Simulation summary

| Compound | Case | Theory | Remark | Result |
|---|---|---|---|---|
| SiO<sub>2</sub>/4H-SiC structure (polar faces) after nitridation | C atom (bonded to 4 Si at 1.82 to 2.01 Å; 1.8 Å from the defect's centre; 1.2 Å into the 4H-SiC from the interface at the Si face (0001) of 4H-SiC) at a Si dangling bond (backed by three C) (charge +1; 1.1 Å into the 4H-SiC from the interface at the Si face (0001) of 4H-SiC) in a stack | HSE06 ΔSCF | atoms' shifts narrowly missed their lab check; one small model of the interface | shift in the carbon 1s core-electron binding energy from its mean inside the pristine 4H-SiC 1.27 eV |
| adsorbate-free Cu (111) facet | C atom (bonded to 3 H and C) of intact adsorbed MeCHO, coverage 1.14 per nm² | r2SCAN ΔSCF on r2SCAN+rVV10 geometries | not checked against measurements; the hole is probably overscreened in this small cell; a charge-transfer final state, so the main line may lie higher | core-level C 1s binding-energy shift (relative to C bonded to 3 H and C in gaseous MeCHO, after adding the adsorbate-free surface's work function) -0.59 eV; final-state (screening) part of the C 1s shift (relative to C bonded to 3 H and C in gaseous MeCHO, after adding the adsorbate-free surface's work function) -2.01 eV |
| H-terminated Si(100)-(2×1) (one H per dimer atom) | C atom (in C5H3F6O2; bonded to H, O and 2 C) of reacted hexafluoroacetylacetone (enol) (turned into C5H3F6O2 (with H from the slab, on Si)), coverage 0.85 per nm² | r2SCAN ΔSCF on r2SCAN+rVV10 geometries | not checked against measurements; other products may be lower | chemical shift in C 1s binding energy against C bonded to O and 2 C in gaseous 1,1,1,5,5,5-hexafluoro-2,4-pentanedione (bonds of 1.23, 1.43 and 1.54 Å to heavy atoms) -2.47 eV; initial-state part of the C 1s shift (relative to C bonded to O and 2 C in gaseous Hhfac, 1.23, 1.43 and 1.54 Å from its heavy neighbours) -0.98 eV; final-state (screening) part of the C 1s shift (relative to C bonded to O and 2 C in gaseous Hhfac, 1.23, 1.43 and 1.54 Å from its heavy neighbours) -1.49 eV |
| amorphous SiO<sub>2</sub> bearing 4.1 OH groups per square nanometer | C atom (in a molecule with no bond to the surface; bonded to 3 H and C) of intact adsorbed EtSH, coverage 0.69 per nm² | r2SCAN ΔSCF on r2SCAN+rVV10 geometries | not checked against measurements; one small patch, and a learned potential made the glass; the surface is metastable, as it has a lower form | C 1s CLS (reference: C bonded to 3 H and C in gas-phase C2H5SH) -0.81 eV; initial-state part of the C 1s shift (relative to C bonded to 3 H and C in gaseous EtSH) 0.08 eV; final-state (screening) part of the C 1s shift (relative to C bonded to 3 H and C in gaseous EtSH) -0.89 eV |
| bare alpha-Al<sub>2</sub>O<sub>3</sub> (0001) | C atom (bonded to H, C and S; C-C 1.36 Å, C-S 1.71 Å) of intact adsorbed thiophene, coverage 0.73 per nm² | PBEsol ΔSCF on r2SCAN+rVV10 geometries | not checked against measurements | core-level C 1s binding-energy shift (relative to C bonded to H, C and S in gaseous thiophene) -0.01 eV |
| Mo(110)-(2×1) with 0.5 ML of O in threefold hollow sites | C atom (bonded to 3 H and Si; one of 3 alike) of intact adsorbed SiHMe3, coverage 0.89 per nm² | RPBE ΔSCF on r2SCAN+rVV10 geometries | not checked against measurements; at best metastable, as a reacted form is lower; the hole is probably overscreened in this small cell | core-level C 1s binding-energy shift (relative to C bonded to 3 H and Si in gaseous SiHMe3, after adding the adsorbate-free surface's work function) -0.67 eV |
| adsorbate-free Ru (0001) facet | C atom (in C2H5N; bonded to 3 H and N) of the adsorbed product of the step NMe2* → MeN=CH2* + H* (earlier: NMe2 is adsorbed alone), coverage 0.99 per nm² | PBEsol ΔSCF on r2SCAN+rVV10 geometries | not checked against measurements; the product may have lower forms | core-level C 1s binding-energy shift (relative to C bonded to 3 H and N in gaseous HNMe2, after adding the adsorbate-free surface's work function) -1.32 eV |
| bare W(110) | C atom (in C8H10O2Ru; bonded to 3 C and Ru; one of 2 alike) of the adsorbed product of the step Ru(dmbd)(CO)3 → Ru(dmbd)(CO)2* + CO* (dmbd = 2,3-dimethylbutadiene), coverage 0.88 per nm² | RPBE ΔSCF on r2SCAN+rVV10 geometries | not checked against measurements; the product may have lower forms; a charge-transfer final state, so the main line may lie higher | core-level C 1s binding-energy shift (relative to C bonded to 3 C and Ru in gaseous Ru(dmbd)(CO)3, after adding the adsorbate-free surface's work function) -1.84 eV |
| dimer-reconstructed Si<sub>0.5</sub>Ge<sub>0.5</sub>(100) bearing OH on Si and H on Ge in all dimers, in an alternating left-right pattern along the row | C atom (in C5H8O2; bonded to O and 2 C, and to Ge of the surface) of reacted acetylacetone (enol) (inserted into a surface Ge-Si bond), coverage 0.82 per nm² | PBEsol ΔSCF on r2SCAN+rVV10 geometries | not checked against measurements; one random arrangement of the alloy; other products may be lower | C 1s CLS (ref. C in gas-phase acacH, bonded to O and 2 C, heavy-neighbour distances 1.25, 1.43 and 1.50 Å) -2.31 eV |
| clean (10-10) surface of β-Si<sub>3</sub>N<sub>4</sub> | C atom (in CH3; bonded to 3 H, and to Si of the surface) of reacted AlMe2Cl (split into CH3Al (on N), CH3 (on Si) and Cl (on Si)), coverage 0.76 per nm² | HSE06 ΔSCF on r2SCAN+rVV10 geometries | not checked against measurements; other products may be lower | C 1s XPS chemical shift vs. gas-phase Al(CH3)2Cl (its C bonded to 3 H and Al) 0.14 eV |
| bare a-InGaZnO<sub>4</sub> | C atom (in CH3; bonded to 3 H, and to Ga of the surface) of reacted GaMe3 (split into C2H6Ga (on O) and CH3 (on Ga)), coverage 0.86 per nm² | PBEsol ΔSCF on r2SCAN+rVV10 geometries | not checked against measurements; one small patch, and a learned potential made the glass; other products may be lower | E<sub>B</sub>(C 1s) − E<sub>B</sub>(C 1s, C bonded to 3 H and Ga in gas-phase GaMe3) -0.59 eV |
| adsorbate-free Ir (111) facet | C atom (in CH3; bonded to 3 H, and to Ir of the surface) of the adsorbed product of the step GaMe3 → GaMe2* + Me*, coverage 0.98 per nm² | PBEsol ΔSCF on r2SCAN+rVV10 geometries | not checked against measurements; the product may have lower forms | C 1s CLS (ref.: C bonded to 3 H and Ga in GaMe3 gas, WF of adsorbate-free surface added) -1.21 eV |
| hydroxyl-covered MgO(111) bearing 13.1 bridge-bonded OH per nm² | C atom (in C5H5Mg; bonded to H, 2 C and Mg; one of 5 alike) of the adsorbed product of the step O-H* + MgCp2 → O-Mg(C5H5)* + CpH, coverage 1.09 per nm² | HSE06 ΔSCF on r2SCAN+rVV10 geometries | not checked against measurements; the product may have lower forms | C 1s binding energy shift relative to C bonded to H, 2 C and Mg in gas-phase MgCp2 -2.59 eV |
| 4H-SiC(0001), with one H on each top Si atom | C atom (in C3H9Si; bonded to 3 H and Si; one of 3 alike) of the adsorbed product of the step Si-H* + SiMe3(NMe2) → Si-SiMe3* + HNMe2, coverage 1.02 per nm² | r2SCAN ΔSCF on r2SCAN+rVV10 geometries | not checked against measurements; the product may have lower forms | binding-energy offset of the C 1s XPS peak from that of C bonded to 3 H and one Si in gas-phase N-(trimethylsilyl)dimethylamine -0.87 eV; C 1s core-electron binding-energy shift excluding final-state relaxation, relative to C coordinated by 3 H and Si in gas-phase SiMe₃(NMe₂) 0.55 eV; C 1s binding energy shift due to final-state screening (reference: carbon attached to 3 H and one Si in an isolated SiMe3(NMe2) molecule) -1.42 eV |
| hydroxylated (-111) face of monoclinic-phase ZrO<sub>2</sub> bearing 4.5 bridging OH groups per square nanometer | C atom (in C4H9S; bonded to 3 H and C) of reacted BuSH (split into C4H9S (on Zr) and H (on O)), coverage 0.75 per nm² | r2SCAN ΔSCF on r2SCAN+rVV10 geometries | not checked against measurements; other products may be lower | core-level C 1s binding-energy shift (relative to C bonded to 3 H and C in gaseous BuSH) -1.49 eV; initial-state part of the C 1s shift (relative to C bonded to 3 H and C in gaseous BuSH) -0.39 eV; final-state (screening) part of the C 1s shift (relative to C bonded to 3 H and C in gaseous BuSH) -1.10 eV |
| bare Pt(111) | C atom (in CO; bonded to O, and to 3 Pt of the surface) of the adsorbed product of the step Mo(CO)6 → Mo(CO)5* + CO*, coverage 0.94 per nm² | PBEsol ΔSCF on r2SCAN+rVV10 geometries | not checked against measurements; the program warned about the relaxation's electronic state; the product may have lower forms | chemical shift ΔE<sub>b</sub> of the C 1s photoelectron line after adding the work function of the surface without adsorbates, taking C attached to O and Mo in gas-phase Mo hexacarbonyl as zero -1.71 eV |
| clean monoclinic HfO<sub>2</sub>(-111) slab | C atom (bonded to H and 2 C; one of 5 alike) of intact adsorbed aniline, coverage 0.76 per nm² | HSE06 ΔSCF on r2SCAN+rVV10 geometries | not checked against measurements | core-level C 1s binding-energy shift (relative to C bonded to H and 2 C in gaseous aniline, 1.39 and 1.40 Å from its heavy neighbours) 0.15 eV |
| bare Ge(100), with buckled dimers (p(2×2)) | C atom (in C2H5Zn; bonded to 2 H, C and Zn) of reacted ZnEt2 (split into C2H5Zn (on Ge) and C2H5 (on Ge)), coverage 0.78 per nm² | HSE06 ΔSCF on r2SCAN+rVV10 geometries | not checked against measurements; other products may be lower | core-level C 1s binding-energy shift (relative to C bonded to 2 H, C and Zn in gaseous ZnEt2) -1.19 eV |
| hydroxyl-covered hexagonal La<sub>2</sub>O<sub>3</sub>(0001) bearing 10.0 OH groups per square nanometer | C atom (in C6H16HfN2; bonded to 2 H, N and C; one of 2 alike) of the adsorbed product of the step O-H* + O-Hf(NEtMe)3* → (O)2Hf(NEtMe)2* + HNEtMe (earlier: Hf(NEtMe)4 binds at O-H and loses NEtMe as HNEtMe), coverage 0.83 per nm² | PBEsol ΔSCF on r2SCAN+rVV10 geometries | not checked against measurements; one of several forms of this termination; the surface is metastable, as it has a lower form; the product may have lower forms; a little less sure, as it converged slowly | C 1s binding energy shift relative to C bonded to 2 H, N and C in gas-phase Hf(NEtMe)4 -1.70 eV |
| bare bixbyite In2O3(111) | C atom (in C2H3O2; bonded to 3 H and C) of reacted acetic acid (split into C2H3O2 (on In) and H (on O)), coverage 0.56 per nm² | HSE06 ΔSCF on r2SCAN+rVV10 geometries | not checked against measurements; other products may be lower | C 1s CLS vs. the C site with 3 H and one C as bonded neighbors in gas-phase AcOH -0.83 eV |
| surface-hydroxylated anatase TiO<sub>2</sub>(001) (4.7 OH_t/nm²) | C atom (in C11H24HfN3; bonded to 3 H and N; one of 6 alike) of reacted HfCp(NMe2)3 (turned into C11H24HfN3 (with H from the slab, on O)), coverage 0.78 per nm² | PBEsol ΔSCF on r2SCAN+rVV10 geometries | not checked against measurements; the real surface's full reconstruction is left out; other products may be lower | ΔBE(C 1s) vs. C bonded to 3 H and 1 N in HfCp(NMe2)3(g) -0.02 eV |
| TiSi<sub>2</sub>(001) (Strukturbericht C54, clean surface) | C atom (in C4H10N; bonded to 3 H and C, and to Ti of the surface) of reacted Ta(NtBu)(NEt2)3 (split into C12H29N3Ta (on Si and Ti) and C4H10N (on Si and Ti)), coverage 0.64 per nm² | RPBE ΔSCF on r2SCAN+rVV10 geometries | not checked against measurements; the thin slab distorts; the surface is metastable, as it has a lower form; other products may be lower | core-level C 1s binding-energy shift (relative to C bonded to 3 H and C in gaseous Ta(NtBu)(NEt2)3, 1.53 Å from its heavy neighbour, after adding the adsorbate-free surface's work function) -1.26 eV |
| AlN(10-10) fully covered with Al-NH<sub>2</sub> and N-H groups (one NH<sub>2</sub> per top Al, one H per top N) | C atom (in C3H9AlNO; bonded to H, O and 2 C) of the adsorbed product of the step N-AlMe(OiPr)* + NH3 → N-Al(NH2)(OiPr)* + CH4 (earlier: AlMe2(OiPr) monomer binds at N-H and loses Me as CH4), coverage 1.08 per nm² | r2SCAN ΔSCF on r2SCAN+rVV10 geometries | not checked against measurements; the product may have lower forms | chemical shift of the C 1s binding energy against C with H, O and 2 C neighbours in a free dimethylaluminium isopropoxide (DMAI) molecule -0.95 eV; initial-state part of the C 1s shift (relative to C bonded to H, O and 2 C in gaseous AlMe2(OiPr)) 0.08 eV; final-state (screening) part of the C 1s shift (relative to C bonded to H, O and 2 C in gaseous AlMe2(OiPr)) -1.03 eV |
| adsorbate-free Rh (111) facet | C atom (bonded to 3 H and Al) of intact adsorbed AlMe2Cl, coverage 1.01 per nm² | RPBE ΔSCF on r2SCAN+rVV10 geometries | not checked against measurements; partly dissociated, with a bond stretched by over 18%; at best metastable, as a reacted form is lower | C 1s core-level shift with respect to C bound to 3 H and Al in gaseous dimethylaluminum chloride, after addition of the adsorbate-free surface work function -1.82 eV |